DFT results

SiO2 on the (0001) and (000-1) surfaces of 4H-SiC, C atom (bonded to 1 C at 1.38 Å and 2 Si at 1.84 to 1.87 Å; bonded to the added C; 3.3 Å into the 4H-SiC from the interface at the C face (000-1) of 4H-SiC) at interstitial C (charge 0; 2.4 Å into the 4H-SiC from the interface at the C face (000-1) of 4H-SiC) in a stack / HSE06 (remark: one small model of the interface) / C IAO charge (ground state): -0.68 e